HSE06@PBE predicts that the (11-20) surface of Ga2PAs in P3m1 (7.8 Å film) has a theoretical band-gap energy of 2.17 eV. Experimentally, bulk GaP0.5As0.5 (alloy, F-43m) has a band gap of 2.05 eV.
DFT (PBEsol) predicts that neutral antisite As on the Zn sublattice (As_Zn) (4-fold site) in As4 Ca1 Mg1 Zn4 in P-1 (cell size N_atoms = 30) has a mean outward NN displacement Δr around the defect of 0.129 angstrom and a largest atomic shift in the host crystal of 0.254 angstrom.
MACE-MPA-0 (machine-learned potential) predicts that Ga2AlAsSb2 in Cm has a mean atomic volume of 27.7 Å³/atom.
WC gives a Cd1 P2 Sn1(11-20) slab in P3m1 (8.3 Å thick film) a conduction band minimum below the vacuum level of 4.39 eV. Experimentally, Cd1 P2 Sn1 (chalcopyrite, I-42d) has an electron affinity of 4.41 eV.
LAK gives AlIn3Ga2N6 in P1 (remark: doubtful: it includes the strain energy of another functional's geometry) an energy relative to the composition-weighted average of AlIn5N6 and AlGa5N6 in their P31m forms of 18.13 meV per atom.
DFT (PBE) gives O2 Sn1 Zn1 in Pm a cell length a of 3.596 angstrom, a b lattice parameter of 3.439 angstrom, a unit-cell edge length c of 5.245 angstrom and a conventional-cell β of 104.5 degrees.
PBE+D3(BJ) predicts that a two-dimensional structure of 3R-TaS2 (3 layers thick) has a cleaving energy of 0.58 J/m².
DFT (PBEsol) predicts that neutral Cu at an interstitial site (Cu_i) in Li16 Nb1 O1 P8 Ta1 in R3 (27-atom simulation cell, with respect to the elemental phases) has an energy of formation of 0.86 eV.
DFT (PBEsol) predicts that a Co1 Pt1 Si4(11-20) slab in R-3m (7.8 Å thick film) has an electronic density of states near the Fermi level (within about 0.2 eV) of 0.423 states/eV per atom.
PBE+D3(BJ) gives a sheet of YZrCl2 in R3m (2 layers) a mean nearest-neighbour distance of 2.690 angstrom, a vertical height h between the lowest and highest atoms of 15.20 angstrom and an average spacing between adjacent layers of 9.107 angstrom.
DFT (PBEsol) gives Nb1 O5 Sb1 in Cmc21 (remark: doubtful) a hole eff. mass (directional harmonic avg.) of 3.090 mₑ.
DFT (PBE) predicts that a La3 Sn1(1 1 1) slab in Pm-3m (5.8 Å thick film) has a work function of 2.99 eV.
DFT (PBE) predicts that the (010) surface of CoNiF4 in Cmmm (13.3 Å film) has a largest on-site spin moment of 2.719 Bohr magnetons.
DFT (r2SCAN) predicts that Al1 As1 Ga3 Sb3 in R3m has a theoretical maximum bandgap in the neighbourhood of the Fermi energy of 0.536 eV and a theoretical gap between the highest occupied and lowest unoccupied levels of 0.536 eV.
DFT (PBE) gives neutral Li at an interstitial site (Li_i) in Au1 Na3 S2 in R-3c (cell size N_atoms = 24) a theoretical maximum bandgap in the neighbourhood of the Fermi energy of 2.278 eV and a theoretical gap between the highest occupied and lowest unoccupied levels of 0.000 eV.
DFT (PBEsol) predicts that Cd5 S2 Se2 Te1 in I-4m2 has a bulk modulus K of 53 GPa.
DFT (PBE) predicts that Ca1 Mg1 O2 in R-3m (remark: doubtful: it includes the strain energy of another functional's geometry) has an enthalpy of formation of -2.84 eV/atom.
vdW-DF-cx predicts that Ge2 Hf1 O16 Si2 Sn3 in Pmm2 (remark: doubtful: it includes the strain energy of another functional's geometry) has an energy relative to the composition-weighted average of Sn2SiGeO8 and Hf2SiGeO8 in their Immm forms of 4.917 meV per atom.
HSE06@PBE gives Mo1 Se1 Te1 in P-3m1 a theoretical band-gap energy of 0.77 eV.
vdW-DF-C09 predicts that CaSn3Se4 in Pm-3m has a bulk modulus K of 55 GPa.
DFT (PBE) predicts that a Ge1 Mg1 Mn1(1 0 0) slab in P4/nmm (5.8 Å thick film) has a work function of 4.08 eV.
DFT (r2SCAN) predicts that N4 Nb3 Ta1 in P-6m2 has an electronic density of states near the Fermi level (within about 0.4 eV) of 0.090 states/eV per atom.
PET-OMAD-S (machine-learned potential) gives Pb3 S2 Se1 in I4/mmm an elastic tensor component C44 of 11.13 GPa, a Poisson's ratio (Voigt–Reuss–Hill average) of 0.299, an aggregate compressional wave velocity V_P of 3.236 km s⁻¹, a polycrystalline transverse sound velocity of 1.733 km s⁻¹ and a θ_D^el of 193.0 K.
r2SCAN+rVV10 predicts that Ge1 O2 in I4/mmm (remark: doubtful: it includes the strain energy of another functional's geometry) has an enthalpy of formation of -1.68 eV/atom. Measurements on Ge1 O2 (amorphous) find a formation enthalpy of -128.3 kcal/mol (298 K, glass).
DFT (LDA) gives the (010) surface of Mo4Ag in Fmmm (8.8 Å film) a theoretical band-gap energy of 0.00 eV.
DFT (LDA) gives neutral antisite Br on the I sublattice (Br_I) in a sheet of Br1 C2 I1 La2 (24-atom simulation cell, with respect to the elemental phases) (remark: doubtful: it includes the strain energy of another functional's geometry) an energy of formation of -0.52 eV.
RPBE gives the (101) surface of CuO in P42/mmc (7.7 Å film) a work function of 4.79 eV. In experiments on CuO (C2/c), the work function is 5.34 eV (photoelectric threshold of semiconductor, surface possibly not fully clean).
DFT (PBEsol) gives a neutral Lu vacancy in LuTe2 in P4/nmm (24-atom cell) (remark: doubtful) an electronic density of states near the Fermi level (within about 0.4 eV) of 0.367 states/eV per atom.
r2SCAN+D3(BJ) predicts that a N1 Na1 Sn1(11-20) slab in P63mc (10.0 Å thick film) (remark: doubtful: it includes the strain energy of another functional's geometry) has a γ_surf of 1.06 J/m².
TPSS predicts that Nb1 P2 Ta1 in Imm2 (biaxially strained by -2% in the (001) plane (tetragonal {001})) has a theoretical gap between the highest occupied and lowest unoccupied levels of 0.000 eV.
r2SCAN+rVV10 predicts that a two-dimensional structure of Cd1 Cl2 in P-4m2 (1 layer thick) has a cleaving energy of 0.20 J/m².
optB88-vdW predicts that an I-for-Se substitution (I_Se) (site 1 of 3) in Ge1 Rb2 Se3 in C2/m (5.56% I doping) has a largest on-site spin moment of 0.214 Bohr magnetons.